When thortveitite-type Sc2Ge2O7 (C2/m) (-3% biaxial strain in the (100) plane) is calculated with r²SCAN, the longest center-to-vertex distance in the Sc coordination polyhedron is 2.173 Å and the εzz (z normal to the (100) plane) is 2.909 %.

When Sc₃GaN₄ (Pmmm, orthorhombic) (+2.4% biaxial strain in the (010) plane) is calculated with r²SCAN, the longest center-to-vertex distance in the Sc coordination polyhedron is 2.298 Å and the εzz (z normal to the (010) plane) is -1.561 %.

We ran r²SCAN on orthorhombic perovskite lanthanum scandium oxide (-1.2% uniaxial strain along [010]) and found that its longest center-to-vertex distance in the Sc coordination polyhedron is 2.119 Å and its average Poisson strain is 0.337 %.